DFT results

We ran DFT-PBEsol on diffusion of Al along the Σ11 (113)[1-10] symmetric tilt GB in fcc Rh (remark: the same calculation in r2SCAN missed its lab check) and found that its migration energy of the substitutional aluminum–rhodium vacancy complex along [1-10] is 0.94 eV, its migration energy of the substitutional aluminum–rhodium vacancy complex along [33-2] is 1.79 eV, its migration energy of the Al interstitial or interstitialcy along [1-10] is 2.11 eV and its migration energy of the Al interstitial or interstitialcy along [33-2] is 2.21 eV.